{"compound": "C15b MgCu4Sn", "system": "uniaxial [110] strain of +1.5%", "method": "PET-OMAD-S (machine-learned potential)", "volume per atom [Å³/atom]": 14}